Q: What does r2SCAN+U give for monoclinic MgCd2NpO6 (space group P2_1/c, monoclinic)?
A: The field gradient Vzz (Mg) is 0.37 ×10²¹ V/m², the field gradient's asymmetry (Mg) is 0.59, the quadrupole coupling size (Mg) is 1.76 MHz, the highest NQR line (Mg) is 0.498 MHz, the field gradient Vzz (Cd) is -6.85 ×10²¹ V/m² and the field gradient's asymmetry (Cd) is 0.29.

Task: estimate the r2SCAN+rVV10 result for orthorhombic Ba3GeCl2 (space group Immm, orthorhombic).
Answer: wavelength (dip in reflectance) 580 nm and reflectance (dip in reflectance) 23 %

Task: estimate the r²SCAN result for Sc2Ni3CuSi4 (space group P-4m2) (remark: metallic, and in good metals electrons carry most of the heat).
Answer: bulk over shear modulus 2.44, longitudinal sound speed 6.70 km/s, transverse sound speed 3.45 km/s, mean sound speed 3.86 km/s, Debye temperature 480 K and minimum lattice thermal conductivity 1.3 W/(m K)

Task: estimate the r²SCAN result for hexagonal CaCo6As4 (space group P-6m2, hexagonal).
Answer: electrons per atom (filled shells, Co 3d) 8.0, band centre from the Fermi level (filled shells, Co 3d) -1.96 eV, electrons per atom (filled shells, As 4s) 1.6, band centre from the Fermi level (filled shells, As 4s) -12.34 eV, electrons per atom (filled shells, As 4p) 3.8 and band centre from the Fermi level (filled shells, As 4p) -4.76 eV

Task: estimate the HSE06 result for orthorhombic KPbVO4 (space group Pnma, orthorhombic).
Answer: computed band gap 4.5 eV

Q: What does HSE06 give for Sr2Mg12Sn7 (space group P-3)?
A: The computed band gap with spin-orbit coupling is 0.00 eV.

Task: estimate the r2SCAN+U result for rhombohedral ZnCr2TiO6 (space group R3, rhombohedral).
Answer: electrons per atom (filled shells, O 2p) 5.0 and band centre from the valence band top (filled shells, O 2p) -3.58 eV

Q: What does r²SCAN give for orthorhombic Dy2Ni2In (space group Cmmm, orthorhombic)?
A: The elastic constant (C11) is 118 GPa, the elastic constant (C12) is 72.0 GPa, the elastic constant (C13) is 75.3 GPa, the elastic constant (C22) is 137 GPa, the elastic constant (C23) is 54.0 GPa and the elastic constant (C33) is 117 GPa.

Q: What does r²SCAN give for Mg3Au2Zn2 (space group Cmmm)?
A: The absorption of a small sphere in water (400 to 700 nm) is 12 μm²/μm³ and the absorption of a small sphere in water (700 to 1350 nm) is 1.9 μm²/μm³.

Q: What does r²SCAN give for trigonal MnPtRhO6 (space group P-31c, trigonal)?
A: The mean Bader basin volume (Mn) is 7.2 Å³, the mean Bader basin volume (Pt) is 11.6 Å³, the mean Bader basin volume (Rh) is 10.4 Å³ and the mean Bader basin volume (O) is 10.0 Å³.

Q: What does r²SCAN give for orthorhombic FeIr3 (space group Cmmm, orthorhombic)?
A: The nearest neighbours (Fe–Ir) is 2.68 Å and the nearest neighbours (Ir–Ir) is 2.68 Å.

Task: estimate the r²SCAN result for Nb4AuInC2 (space group P-6m2).
Answer: electrons per atom (filled shells, Nb 4d) 4.1, band centre from the Fermi level (filled shells, Nb 4d) -3.12 eV, electrons per atom (filled shells, Au 5d) 9.5, band centre from the Fermi level (filled shells, Au 5d) -4.75 eV, electrons per atom (filled shells, In 5s) 1.1 and band centre from the Fermi level (filled shells, In 5s) -5.97 eV

Q: What does r2SCAN+U give for monoclinic MgNi2O4 (space group Cm, monoclinic)?
A: The nearest neighbours (Ni–O) is 1.87 Å and the nearest neighbours (Mg–O) is 1.94 Å.

Task: estimate the r2SCAN+U shifted to the HSE06 gap result for orthoferrite SmFeO3 (space group Pnma).
Answer: refractive index at long wavelengths 2.20, electronic permittivity 4.84, refractive index at 589 nm 2.28, birefringence at long wavelengths 0.035, birefringence at 589 nm 0.041 and Abbe number 19

Task: estimate the r2SCAN + SOC result for Ba2Zn2As3 (space group C2/m).
Answer: valence spin splitting 0.00 meV, valence spin splitting coefficient α 0.00 eV Å, conduction spin splitting 0.00 meV and conduction spin splitting coefficient α 0.00 eV Å

Q: What does r2SCAN shifted to the HSE06 gap give for monoclinic BiGa2AlO6 (space group C2/c, monoclinic)?
A: The onset of direct absorption at 1 per μm is 4.82 eV, the computed onset above band gap is 0.58 eV, the onset of direct absorption at 10 per μm is 5.02 eV, the direct absorption at 589 nm is 0.00 per μm and the efficiency of an ideal solar cell 0.5 μm thick by direct absorption is 0.0 %.

Q: What does r2SCAN+rVV10 give for triclinic C18H20CuN6O10 (space group P-1, triclinic)?
A: The site moments (Cu) is 0.66 μB.

Q: What does r²SCAN give for tetragonal NpIr2B2C (space group I4/mmm, tetragonal)?
A: The colour CIELAB (L*) is 75, the colour CIELAB (a*) is 2, the colour CIELAB (b*) is -2 and the colour CIELAB (C*) is 3.

Task: estimate the r2SCAN+rVV10 result for tetragonal SmAuBi2 (space group P4/nmm, tetragonal).
Answer: mean Bader charge (Sm) 1.53 e, mean Bader charge (Au) -0.75 e and mean Bader charge (Bi) -0.39 e

Q: What does r2SCAN + SOC give for MgSnF4 (space group C2/c)?
A: The valence spin splitting is 0.00 meV, the valence spin splitting coefficient α is 0.00 eV Å, the conduction spin splitting is 0.00 meV and the conduction spin splitting coefficient α is 0.00 eV Å.

Q: What does r²SCAN give for rhombohedral Ca4Pd3 (space group R-3m, rhombohedral)?
A: The plasma frequency is 3.23 eV, the rms Fermi velocity is 4.81 ×10⁵ m/s, the resistivity times mean free path is 23.4 ×10⁻¹⁶ Ω m², the lowest plasma frequency is 3.18 eV, the highest plasma frequency is 3.25 eV and the resistivity times mean free path along best axis is 23.2 ×10⁻¹⁶ Ω m².

Q: What does r²SCAN give for cubic Sc6Ni16Al7 (space group Fm-3m, cubic)?
A: The unscreened plasma energy of free electrons is 3.20 eV, the lowest plasmon is 15.32 eV, the plasmonic quality −ε1/ε2 at 633 nm is 0.40, the sunlight absorbed by an opaque piece is 37 %, the daylight through a 10 nm film is 29 % and the mean interband ε2 from 800 to 2500 nm is 39.

Q: What does r2SCAN+U+rVV10 shifted to the HSE06 gap give for trigonal RbSnVBr6 (space group P312, trigonal)?
A: The refractive index at long wavelengths is 2.22, the electronic permittivity is 4.91, the refractive index at 589 nm is 1.84, the birefringence at long wavelengths is 0.415, the birefringence at 589 nm is 0.212 and the onset of direct absorption at 1 per μm is 1.07 eV.

Q: What does r2SCAN+rVV10 give for CoSeI (space group Pmmn)?
A: The interband ε2 (0.5 eV) is 12, the interband ε2 (0.75 eV) is 8.0, the interband ε2 (1 eV) is 10, the interband ε2 (1.25 eV) is 8.2, the interband ε2 (1.5 eV) is 8.8 and the interband ε2 (2 eV) is 12.